Simulation summary

band alignment in G0W0 (on r2SCAN's bands) run on Nd3Au3Bi4 (I-43d), (110) surface (remark: about 0.3 eV more on a face of like energy; 4f levels left out) finished: ΔE_c relative to GaAs (G0W0, most stable surface) = -0.10 eV